According to transition-state theory on rev-vdW-DF2//r2SCAN+rVV10, the reaction Ru(acac)2(CO)2 → Ru(acac)2(CO)* + CO (Ru(acac)2(CO)2 = bis(acetylacetonato)dicarbonylruthenium) at a full inhibitor layer of (dimethylamino)trimethylsilane (bound by SiMe3(NMe2) + H* → SiC3H9* + C2H7N; 0.7 per nm²) on methylated a-SiO₂ (SiOCH model) with 2.8 Si-CH₃ and 1.4 OH per nm² (1.45 nm² cell, gas at 10 Pa) (remark: not checked against measurements; one patch of a glass that a learned potential made; the slab may have a lower form; with estimated vibrations) has a log10 of the site-normalised net rate (s⁻¹) at 150 °C, parallel reactions not considered of -20.0, a log10 of the site-normalised net rate (s⁻¹) at 250 °C, parallel reactions not considered of -16.8 and a log10 of the site-normalised net rate (s⁻¹) at 350 °C, parallel reactions not considered of -14.6.

At the transition-state theory on optB88-vdW//r2SCAN+rVV10 level, the reaction [C4H10O3P]H* + MoCl5 → [C4H10O3P]MoCl4* + HCl at a full inhibitor layer of butylphosphonic acid (bound by BuPO3H2 → PC4H10O3* + ½ H2; 5.7 per nm²) on clean Ru(0001) (1.57 nm² cell, gas at 10 Pa) (remark: not checked against measurements; each molecule is taken to wait as the bound ion; from a constrained structure, not a true saddle; the adsorbed precursor is ionized, so this holds only at about one per cell; the final products' energy is unknown; the reference layer relaxed to a lower form; with estimated vibrations) shows a log10 of the site-normalised net rate (s⁻¹) at 250 °C, parallel reactions not considered of -30.5, a log10 of the site-normalised net rate (s⁻¹) at 400 °C, parallel reactions not considered of -21.7 and a log10 of the site-normalised net rate (s⁻¹) at 550 °C, parallel reactions not considered of -17.8.

At the transition-state theory on r2SCAN+rVV10 level, the reaction C3H7Cl2Si* + H2O → C3H8Cl2Si + OH* at a full inhibitor layer of trichloro(propyl)silane (bound by Si(nPr)Cl3 → SiC3H7Cl2* + Cl*; 2.0 per nm²) on clean Cu(111) (1.48 nm² cell, gas at 10 Pa) (remark: this method missed its lab check on layers' densities and losses; includes a rearrangement of the surface) shows a log10 of the site-normalised net rate (s⁻¹) at 150 °C, parallel reactions not considered of -7.4, a log10 of the site-normalised net rate (s⁻¹) at 250 °C, parallel reactions not considered of -5.8, a log10 of the site-normalised net rate (s⁻¹) at 350 °C, parallel reactions not considered of -4.7 and a log10 of the site-normalised net rate (s⁻¹) at 450 °C, parallel reactions not considered of -3.9.

According to transition-state theory on ωB97M-V//r2SCAN+rVV10, the reaction OctSH → C8H17S* + H* (by S-H scission; OctSH = 1-octanethiol) on amorphous Al₂O₃ with 7.2 OH/nm² (2.22 nm² cell, gas at 10 Pa) (remark: r2SCAN+rVV10 missed its lab check on sticking probabilities; one patch of a glass that a learned potential made; the product can fall back, so it assumes a further step that takes 1 s; the slab has a lower form; with estimated vibrations) has a log10 of the site-normalised net rate (s⁻¹) at 150 °C, parallel reactions not considered of -8.3, a log10 of the site-normalised net rate (s⁻¹) at 250 °C, parallel reactions not considered of -9.6, a log10 of the site-normalised net rate (s⁻¹) at 350 °C, parallel reactions not considered of -10.7 and a log10 of the site-normalised net rate (s⁻¹) at 450 °C, parallel reactions not considered of -11.5.

According to transition-state theory on rev-vdW-DF2//r2SCAN+rVV10, the reaction [C6H4N3]* + HfCp(NMe2)3 → NMe2* + [C6H4N3]Hf(C5H5)(NMe2)2 (HfCp(NMe2)3 = (cyclopentadienyl)tris(dimethylamido)hafnium) at a full inhibitor layer of benzotriazole (bound by benzotriazole + NH2* → C6H4N3* + NH3; 3.4 per nm²) on amorphous Si₃N₄ film surface with NH₂ and NH site densities of 4.3 and 4.3 nm⁻², respectively (1.16 nm² cell, gas at 10 Pa) (remark: not checked against measurements; from a constrained structure, not a true saddle; its edge-sharing tetrahedra may be unusually reactive; one patch of a glass that a learned potential made; the final products' energy is unknown; the slab has a lower form; with estimated vibrations) has a log10 of the site-normalised net rate (s⁻¹) at 150 °C, parallel reactions not considered of -58.0, a log10 of the site-normalised net rate (s⁻¹) at 250 °C, parallel reactions not considered of -47.7 and a log10 of the site-normalised net rate (s⁻¹) at 350 °C, parallel reactions not considered of -40.7.

At the transition-state theory on rev-vdW-DF2//r2SCAN+rVV10 level, the reaction [C2H3O2]* + WCl5 → Cl* + [C2H3O2]WCl4* at a full inhibitor layer of acetic acid (bound by AcOH → C2H3O2* + ½ H2; 7.4 per nm²), less one molecule per cell, on clean W(110) (1.48 nm² cell, gas at 10 Pa) (remark: not checked against measurements; a structure isn't fully relaxed; an upper limit; each molecule is taken to wait as the bound ion; from a constrained structure, not a true saddle; the adsorbed precursor is ionized, so this holds only at about one per cell; the final products' energy is unknown; the true top may be higher; with estimated vibrations) shows a log10 of the site-normalised net rate (s⁻¹) at 250 °C, parallel reactions not considered of -12.3, a log10 of the site-normalised net rate (s⁻¹) at 400 °C, parallel reactions not considered of -9.7 and a log10 of the site-normalised net rate (s⁻¹) at 550 °C, parallel reactions not considered of -8.0.

At the transition-state theory on HSE06-D3(BJ)//r2SCAN+rVV10 level, the reaction aniline → NHPh* + H* (by N-H scission) on adsorbate-free amorphous HfO₂ (1.19 nm² cell, gas at 10 Pa) (remark: r2SCAN+rVV10 missed its lab check on sticking probabilities; one patch of a glass that a learned potential made; the product can fall back, so it assumes a further step that takes 1 s) shows a log10 of the site-normalised net rate (s⁻¹) at 150 °C, parallel reactions not considered of -0.4, a log10 of the site-normalised net rate (s⁻¹) at 250 °C, parallel reactions not considered of -0.3, a log10 of the site-normalised net rate (s⁻¹) at 350 °C, parallel reactions not considered of -0.1 and a log10 of the site-normalised net rate (s⁻¹) at 450 °C, parallel reactions not considered of 0.0.

According to transition-state theory on ωB97M-V//r2SCAN+rVV10, the reaction O-H* + MoO2Cl2 → O-MoO2Cl* + HCl at a full inhibitor layer of trimethoxy(propyl)silane (bound by Si(nPr)(OMe)3 + H* → SiC5H13O2* + CH4O; 2.3 per nm²) on hydroxylated m-ZrO₂(1̄11) with 4.5 × 10¹⁴ bridging OH/cm² (1.33 nm² cell, gas at 10 Pa) (remark: not checked against measurements; no saddle was found; other bonds change too; the products lie above the transition state; with estimated vibrations) has a log10 of the site-normalised net rate (s⁻¹) at 250 °C, parallel reactions not considered of -4.7, a log10 of the site-normalised net rate (s⁻¹) at 400 °C, parallel reactions not considered of -3.7 and a log10 of the site-normalised net rate (s⁻¹) at 550 °C, parallel reactions not considered of -3.0.